Computed values

* Bi$_{2}$Ge$_{7}$Te$_{10}$ [R3m]: r²SCAN+rVV10 bulk modulus 36 GPa, shear modulus 26 GPa, Young's modulus 63 GPa
* BiF<sub>4</sub>K [#4]: r²SCAN bulk modulus 31 GPa, shear modulus 16 GPa, Young's modulus 40 GPa